DFT results

Calculations on the reaction Rh(C2H4)2(acac)* → Rh(C2H4)(acac)* + C2H4* on Rh(100) (acac: acetylacetonate) with harmonic transition-state theory on optB88-vdW//rev-vdW-DF2 (remark: the same calculation in rev-vdW-DF2 missed its lab check on barriers; DFT didn't follow the whole path) yield a decadic logarithm of the forward rate coefficient in s⁻¹ at 200 °C of 12.0, a decadic logarithm of the forward rate coefficient in s⁻¹ at 300 °C of 12.2, a decadic logarithm of the forward rate coefficient in s⁻¹ at 400 °C of 12.4, a log10 of the reverse reaction rate per site in s⁻¹ at unit coverages and 300 °C of 2.6 and a log10 of the reaction probability per gas-surface collision at 300 °C of 0.0.
Calculations on the reaction Ru(tmm)(CO)3* → Ru(tmm)(CO)2* + CO* on Ru(10-15) precovered with 8.9 O per nm² (1.69 nm² cell, tmm: trimethylenemethane) with harmonic transition-state theory on r²SCAN+rVV10//rev-vdW-DF2 (remark: the same calculation in rev-vdW-DF2 missed its lab check on clean surfaces' barriers; the layer rearranges into a higher form than its reference, and a lower one may exist; an adsorbed state may be short-lived; the layer has a lower arrangement that the search missed; the barrier may be far too high, as the path may not begin at the reactant's lowest pose; the search may have missed a lower arrangement of the layer; may be too fast, as any rise to the separated fragments isn't counted) yield a decadic logarithm of the forward rate coefficient in s⁻¹ at 200 °C of 7.2, a decadic logarithm of the forward rate coefficient in s⁻¹ at 300 °C of 8.2 and a decadic logarithm of the forward rate coefficient in s⁻¹ at 400 °C of 8.9.
With harmonic transition-state theory on optB88-vdW//rev-vdW-DF2, we obtain for HCOOH* → CHOH* + O* on Ir(111) precovered with 7.8 Cl/nm² (1.03 nm² cell) (remark: the same calculation in rev-vdW-DF2 missed its lab check on clean surfaces' barriers; the layer rearranges into a higher form than its reference, and a lower one may exist; the search may have missed a lower arrangement of the layer) a decadic logarithm of the forward rate coefficient in s⁻¹ at 200 °C of -6.3, a decadic logarithm of the forward rate coefficient in s⁻¹ at 300 °C of -3.5, a decadic logarithm of the forward rate coefficient in s⁻¹ at 400 °C of -1.5, a log10 of the reverse reaction rate per site in s⁻¹ at unit coverages and 300 °C of 6.2 and a log10 of the reactive sticking probability at 300 °C, assuming no blocking by the layer of -16.2.